wolframite-type magnesium molybdate, Ti_{Mo} center, substitution level 1/4 by MN15 → computed energy gap between occupied and unoccupied states 4.319 eV, net magnetic moment of the simulation cell (spin only) 2 μB, highest spin magnetic moment among all atomic sites 0.715 μB
strontium hexafluorogermanate (Fm3̄m, #225), (001)-oriented surface, t_film = 12.6 Å by r²SCAN+rVV10 → CBM depth below vacuum 2.4 eV
Al1 K1 S2 (C2/c, #15), (001)-oriented surface, t_film = 7.6 Å by PBEsol → IP 5.6 eV
ordered NbAs₀.₃₇₅P₀.₆₂₅ (Amm2, #38), neutral v_{P} center (site 1 of 4), supercell size: 32 atoms by HSE06 → computed energy gap between occupied and unoccupied states 0.000 eV
ordered ZrSb₀.₅As₀.₂₅P₀.₂₅ (P3̄m1, #164), neutral v_{Sb} center, relative to the pure elements, supercell of 32 atoms by PBEsol → formation energy 3.5 eV
ordered Mg₀.₅Cd₀.₅S₀.₅Se₀.₅ (Pmn2₁, #31), (100)-oriented surface, t_film = 10.4 Å by HSE06 → surface energy per unit area 0.4 J/m2
AgAlO2 (I-42d), (110) surface, 7.0 Å film by PBEsol → IP 6.0 eV
Ta3VPt4 (Fmm2) by r²SCAN → V/N 16 Å^3/atom
Br1 Cl1 I2 Zr1 (C2, #5) by r²SCAN+D3(BJ) → harmonic mean of the directional hole effective masses 0.745 m_e, enthalpy of mixing ΔH_mix from the C2/c end members ZrBr₂I₂ and ZrCl₂I₂ 0.827 meV per atom
RbCrS2O8 (P-3), H substituting for O (4-fold site), 1 in 24 by r²SCAN → net magnetic moment of the simulation cell (spin only) 10 μB, highest spin magnetic moment among all atomic sites 2.842 μB
Al3 Co2 Nb1 Ti2 (Pmm2, #25), neutral Nb_{Al} center (next to 4 Al, 2 Nb and 6 Ti), supercell size: 32 atoms by r²SCAN+rVV10 → N(E) within ~0.4 eV of EF 0.706 states/eV per atom, spin polarization around the Fermi energy 13.38 %, net magnetic moment of the simulation cell (spin only) 5.785 μB, highest spin magnetic moment among all atomic sites 1.213 μB
ordered In₀.₄Ga₀.₄Al₀.₂As (I4̄m2, #119), (100)-oriented surface, t_film = 8.2 Å by HSE06 → CBM depth below vacuum 3.8 eV
Hf3MoRu2, (110) film, about 11 Å thick, with Ir for the outermost Ru by HSE06 → N(E) within ~0.2 eV of EF 0.615 states/eV per atom
Al1 Cr4 (I4/m, #87), (110)-oriented surface, t_film = 13.6 Å by r²SCAN (remark: doubtful: it includes the strain energy of another functional's geometry) → surface energy per unit area 3.7 J/m2
Co1 Hf1 Mn1 Nb1 (F4̄3m, #216), (110)-oriented surface, t_film = 8.7 Å by PBEsol → vacuum work function 4.3 eV
C3 Sc4 (I4̄3d, #220) by M06-2X → computed maximum gap around the Fermi energy 3.232 eV, computed energy gap between occupied and unoccupied states 3.232 eV